First-principles data

| crystal | case | functional | remark | result |
|---|---|---|---|---|
| pristine CoSi2(111) terminated by a complete Si–Co–Si triple layer | Ge atom (in GeH2; bonded to 2 H, and to Co and Si of the surface) of reacted GeH4 (split into GeH2 (on Co and Si) and 2 × H (on Si)), 0.91 nm⁻² coverage | RPBE ΔSCF on r2SCAN+rVV10 geometries | not checked against measurements; a 3p hole stands in for the 3d one; other products may be lower | Ge 3d5/2 CLS relative to Ge coordinated to 4 H in an isolated GeH4 molecule, with the pre-adsorption surface work function added -2.11 eV |
| uncovered (111) face of copper | Ge atom (bonded to 4 F, and to Cu of the surface) of intact adsorbed GeF4, 1.14 nm⁻² coverage | PBEsol ΔSCF on r2SCAN+rVV10 geometries | not checked against measurements; a 3p hole stands in for the 3d one; at best metastable, as a reacted form is lower | Ge 3d5/2 CLS relative to Ge coordinated to 4 F in an isolated GeF4 molecule, with the pre-adsorption surface work function added -5.99 eV |
| 0.25 ML O(fcc)/Ir(111)-(2×2) | Ge atom (in GeH2; bonded to 2 H, and to 2 Ir of the surface) of reacted GeH4 (split into GeH2 (on Ir) and 2 × H (on Ir)), 0.98 nm⁻² coverage | PBEsol ΔSCF on r2SCAN+rVV10 geometries | not checked against measurements; a 3p hole stands in for the 3d one; other products may be lower | Ge 3d5/2 CLS relative to Ge coordinated to 4 H in an isolated GeH4 molecule, with the pre-adsorption surface work function added -1.99 eV |
| clean C54-TiSi2(001) slab | Ge atom (in GeH3; bonded to 3 H, and to Si and Ti of the surface) of reacted GeH4 (split into GeH3 (on Si and Ti) and H (on Si and Ti)), 0.64 nm⁻² coverage | r2SCAN ΔSCF on r2SCAN+rVV10 geometries | not checked against measurements; the thin slab distorts; the surface is metastable, as it has a lower form; a 3p hole stands in for the 3d one; other products may be lower | Ge 3d5/2 CLS relative to Ge coordinated to 4 H in an isolated GeH4 molecule, with the pre-adsorption surface work function added -3.32 eV; initial-state Ge 3d5/2 binding energy shift (vs. Ge bound to 4 H in gaseous GeH4, work function of the adsorbate-free surface added) 0.03 eV; screening contribution to the Ge 3d5/2 binding energy shift with respect to Ge bound to 4 H in gaseous GeH4, with the work function of the adsorbate-free surface added -3.35 eV |
| uncovered (0001) face of ruthenium | Ge atom (in ClGe; bonded to Cl, and to 3 Ru of the surface) of reacted GeCl4 (split into ClGe (on Ru) and 3 × Cl (on Ru)), 0.99 nm⁻² coverage | r2SCAN ΔSCF on r2SCAN+rVV10 geometries | not checked against measurements; a 3p hole stands in for the 3d one; other products may be lower | Ge 3d5/2 CLS relative to Ge coordinated to 4 Cl in an isolated GeCl4 molecule, with the pre-adsorption surface work function added -5.49 eV; initial-state Ge 3d5/2 binding energy shift (vs. Ge bound to 4 Cl in gaseous GeCl4, work function of the adsorbate-free surface added) -2.21 eV; screening contribution to the Ge 3d5/2 binding energy shift with respect to Ge bound to 4 Cl in gaseous GeCl4, with the work function of the adsorbate-free surface added -3.28 eV |
| adsorbate-free Si(100) with buckled Si-Si dimers in a p(2×2) arrangement | Ge atom (in Cl2Ge; bonded to 2 Cl, and to Si of the surface) of reacted GeCl4 (split into Cl2Ge (on Si) and 2 × Cl (on Si)), 0.85 nm⁻² coverage | PBEsol ΔSCF on r2SCAN+rVV10 geometries | not checked against measurements; a 3p hole stands in for the 3d one; other products may be lower; less sure, as electrons probably drifted into a level that the hole pulls down | ΔE_B(Ge 3d5/2) relative to Ge bound to 4 Cl in GeCl4(g) -3.61 eV |
| bare W(110) | Ge atom (in GeH; bonded to H, and to 4 W of the surface) of reacted GeH4 (split into GeH (on W) and 3 × H (on W)), coverage 0.88 per nm² | PBEsol ΔSCF on r2SCAN+rVV10 geometries | not checked against measurements; a 3p hole stands in for the 3d one; other products may be lower | Ge 3d5/2 CLS relative to Ge coordinated to 4 H in an isolated GeH4 molecule, with the pre-adsorption surface work function added -3.27 eV |